DFT results

The reaction Ru(chd)(CO)3 → Ru(chd)(CO)2* + CO* (Ru(chd)(CO)3 = tricarbonyl(1,3-cyclohexadiene)ruthenium) at a full inhibitor layer of butanethiol (bound by BuSH → C4H9S* + ½ H2; 6.1 per nm²), less one molecule per cell, on pristine Cu(111) (1.48 nm² cell) was studied in optB88-vdW//r²SCAN+rVV10 (remark: not checked against measurements), where its ETS − E(separated reactants) equals 2.21 eV, its activation energy Ea referenced to the adsorbed state equals 3.01 eV, its change in transition-state energy due to the inhibitor (inhibited − uninhibited, most favorable site on each) equals 2.69 eV and its energy of the adsorbed products relative to the separated reactants equals 2.14 eV.

The reaction [C2H5O]* + HfI4 → I* + [C2H5O]HfI3 at a full inhibitor layer of ethanol (bound by EtOH → C2H5O* + ½ H2; 6.7 per nm²) on bare W(110) (1.48 nm² cell) was studied in optB88-vdW//r²SCAN+rVV10 (remark: not checked against measurements; a lower path may exist; from a constrained structure, not a true saddle; the top may be a constrained point on the way into the layer), where its ETS − E(separated reactants) equals 0.40 eV.

The reaction O-[C3H9Si]* + Si(NCO)4 → O-Si(NCO)3* + [C3H9Si]NCO at a full inhibitor layer of (dimethylamino)trimethylsilane (bound by SiMe3(NMe2) + H* → SiC3H9* + C2H7N; 2.8 per nm²), less one molecule per cell, on amorphous SiO2 with 4.1 OH per nm² (1.45 nm² cell) was studied in optB88-vdW//r²SCAN+rVV10 (remark: not checked against measurements; one patch of a glass that a learned potential made; the slab has a lower form), where its ETS − E(separated reactants) equals 1.42 eV, its activation energy Ea referenced to the adsorbed state equals 2.52 eV, its energy of the adsorbed products relative to the separated reactants equals -0.67 eV and its overall reaction energy, separated reactants to separated products equals -0.06 eV.

The reaction AlH3(NMe3) → AlH2(NMe3)* + H* (AlH3(NMe3) = trihydrido(trimethylamine)aluminium) at a full inhibitor layer of (dimethylamino)trimethylsilane (bound by SiMe3(NMe2) → SiC5H14N* + ½ H2; 1.9 per nm²), less one molecule per cell, on pristine Ru(0001) (1.57 nm² cell) was studied in optB88-vdW//r²SCAN+rVV10 (remark: not checked against measurements; an unconfirmed saddle), where its ETS − E(separated reactants) equals -3.44 eV and its change in transition-state energy due to the inhibitor (inhibited − uninhibited, most favorable site on each) equals 0.33 eV.

The reaction O-H* + Hf(NMe2)4 → O-Hf(NMe2)3* + HNMe2 (Hf(NMe2)4 = tetrakis(dimethylamido)hafnium) at a full inhibitor layer of FC6H4NH2 (bound by FC6H4NH2 + OH* → C6H5NF* + H2O; 3.3 per nm²), less one molecule per cell, on a-HfO₂ (6.7 OH/nm²) (1.19 nm² cell) was studied in ωB97M-V//r²SCAN+rVV10 (remark: not checked against measurements; one patch of a glass that a learned potential made), where its ETS − E(separated reactants) equals -0.57 eV, its activation energy Ea referenced to the adsorbed state equals 0.74 eV, its change in transition-state energy due to the inhibitor (inhibited − uninhibited, most favorable site on each) equals 1.56 eV, its energy of the adsorbed products relative to the separated reactants equals -1.80 eV and its overall reaction energy, separated reactants to separated products equals -1.57 eV.

Within r²SCAN+rVV10, the reaction O-H* + MoCl5 → O-MoCl4* + HCl at a full inhibitor layer of acetic acid (bound by AcOH + OH* → C2H3O2* + H2O; 3.4 per nm²) on amorphous WO3 with 4.1 OH per nm² (a model of tungsten's native oxide) (1.46 nm² cell) (remark: not checked against measurements; an unconfirmed saddle; may be too low, as electrons probably enter the slab's coarsely sampled conduction band; one patch of a glass that a learned potential made) is found to have an ETS − E(separated reactants) of 0.63 eV, an activation energy Ea referenced to the adsorbed state of 1.76 eV and a change in transition-state energy due to the inhibitor (inhibited − uninhibited, most favorable site on each) of 0.83 eV.

The reaction MoCl5 → MoCl4* + Cl* at a full inhibitor layer of pinacolborane (bound by HBpin + H* → BC6H12O2* + H2; 2.7 per nm²), less one molecule per cell, on a-Al₂O₃ (7.2 OH/nm²) (1.11 nm² cell) was studied in optB88-vdW//r²SCAN+rVV10 (remark: not checked against measurements; from a constrained structure, not a true saddle; one patch of a glass that a learned potential made; the slab has a lower form), where its ETS − E(separated reactants) equals -0.70 eV, its activation energy Ea referenced to the adsorbed state equals 0.70 eV and its change in transition-state energy due to the inhibitor (inhibited − uninhibited, most favorable site on each) equals 0.88 eV.

Within optB88-vdW//r²SCAN+rVV10, the reaction [C5H7N2]* + Mo(CO)6 → [C5H7N2]Mo(CO)5* + CO at a full inhibitor layer of 1,3-dimethylimidazol-2-ylidene (bound by IMe → C5H7N2* + ½ H2; 3.4 per nm²) on bare TiN(100) (1.78 nm² cell) (remark: not checked against measurements; from a constrained structure, not a true saddle) is found to have an ETS − E(separated reactants) of 2.49 eV.